## unsupported (101) nanosheet comprising 6 cationic layers of orthorhombic Pca21-HfO2, polar axis c, with 1 × (OH⁻ added on the positive face and H⁺ added on the negative face) per 36 Å² cell
r²SCAN+rVV10 results
remark: not checked against measurements; sensitive to the arrangement of H; the k-mesh can miss a band edge
bulk-referenced electron affinity (positive polarization face): 1.47 eV
E_vac − E_CBM(bulk) at the negative polar face: 1.34 eV